DFT results

Formula; Method; Remark; Interface separation energy [J m⁻²]
Ta3AlC2(0001) [P63/mmc]/AlF3(0001) [R-3c] stack; r²SCAN+rVV10; this method failed a lab check: work of separation; 2.05